Simulation summary

AgSrCO3F in P-6m2 by HSE06 hybrid DFT → calculated energy band gap 3.52 eV
monoclinic PbNa2K2O4 in C2/m by GW (G₀W₀@r²SCAN) → calculated energy band gap 2.29 eV
tetragonal Al5Cu4Rh in P4/m by LAK → calculated energy band gap 0.00 eV
rhombohedral GaHf2N in R3m by HSE06 hybrid DFT → calculated energy band gap 0.00 eV
tetragonal Ca4GeSe5 in I4 by HSEsol → calculated energy band gap 2.63 eV
rhombohedral Zn2AuCa in R3m by mBEEF → calculated energy band gap 0.00 eV
tetragonal AgLaSi in I41md, -2.4% (001) biaxial strain by HSE06 hybrid DFT → calculated energy band gap 0.00 eV
AlN, under biaxial strain of -3.6% in the (10-10) plane, other dimensions fixed by HSE06 hybrid DFT → calculated energy band gap 6.21 eV [lab value: unstrained AlN (wurtzite, P63mc): band gap 6.2 eV (298 K)]